Calculated properties

BaScSiF (space group P4/nmm) was studied in PBEsol, where its formation energy equals -1.76 eV/atom. NiGeO3 (space group R-3) (same cell size and shape as NiTiO3) was studied in PBEsol (remark: doubtful: two programs disagree under PBEsol), where its calculated smallest direct gap equals 1.113 eV. Sc4In3N7 (space group I4/mmm) (under an applied pressure of 3 GPa) was studied in mBEEF, where its hole mass (harmonic mean over directions) equals 0.500 m_e and its median energy of the optical transitions equals 5.628 eV. Within revTPSS, Li3Sc3Pd2PtSi3 (space group Imm2) (remark: doubtful: it includes the strain energy of another functional's geometry) is found to have a formation energy of -0.81 eV/atom. LaOs2Zn2C (space group P4/mmm) was studied in r2SCAN+SOC, where its volume equals 15.9 Å³/atom. Within r2SCAN, TiGe2SiO8 (space group Cmmm) is found to have a density of 5.239 g/cm³, a mean distance to the nearest neighbour of 1.838 Å, a lattice constant a of 6.194 Å, a lattice constant b of 6.247 Å, a lattice constant c of 5.721 Å and a mean distance from the Ti site to its 6 nearest neighbours of 1.943 Å. Within HSE06+D3, C12H4F4Cl2Se2 (space group P-1) ([010] axis strained by -1.5%, remaining dimensions unchanged) is found to have a mean electron effective mass of 3.31 m_e. PdAuIn (space group I4mm) was studied in PET-OMAD-S (machine-learned potential), where its lowest optical phonon at the zone centre (negative if imaginary) equals 110.5 cm⁻¹.